Computed values

Task: estimate the r²SCAN result for BaRhIrSn2 [P4/nmm].
Answer: R at 589 nm 55.70 %, n(589 nm) 2.338, k (589 nm) 3.157, n(193 nm) 1.829 and k (193 nm) 1.640

Q: What does TASK give for Sr3PbO4 [Pm-3m]?
A: The electron effective mass m* is 0.37 mₑ.